When AlOCl (space group Pmmn, #59) is calculated with r2SCAN+rVV10, the average electron effective mass is 0.40 m0.
We ran r2SCAN+rVV10 on KYSnBr6 (space group P-31c) and found that its average electron effective mass is 7.30 m0.
When the cesium magnesium iodide CsMgI3 (space group P63/mmc, #194) is calculated with r2SCAN+rVV10, the average electron effective mass is 0.54 m0.
When the sodium strontium uranium fluoride NaSr2UF8 (space group I4/mmm, #139) is calculated with r2SCAN+U, the average electron effective mass is 0.53 m0.